First-principles data

* orthorhombic TaMo2ReS8 in Pmm2, (010) plane strained biaxially by -0.5%: r2SCAN+D3(BJ) maximum first-shell S–neighbour separation r_max 2.442 Å, (010) out-of-plane strain 0.206 %